Task: estimate the HSE06 on r2SCAN geometries result for an O atom (bonded to 1 In and 2 Ga; 3.48 Å from the defect) at an O vacancy (charge +2; the missing O was bonded to 3 In; nearest metals In at 2.3 Å, In at 2.5 Å, In at 2.7 Å, In at 3.2 Å and Ga at 3.5 Å) in a-InGaZnO₄ obtained at a quenching rate of 270 K ps⁻¹ (remark: such values missed their lab check; a learned potential made the glass).
Answer: ¹⁷O quadrupolar coupling constant C_Q 5.22 MHz

Task: estimate the LAK on r2SCAN geometries result for an O atom (bonded to 3 Ga; 3.04 Å from the defect) at an O vacancy (charge +2; the missing O was bonded to 4 Ga; nearest metals Ga at 1.9 Å, Ga at 2.1 Å, Ga at 2.4 Å, Ga at 2.6 Å and Ga at 3.1 Å) in Ga₂O₃ in the amorphous phase (remark: such values missed their lab check; a learned potential made the glass).
Answer: ¹⁷O quadrupolar coupling constant C_Q 5.51 MHz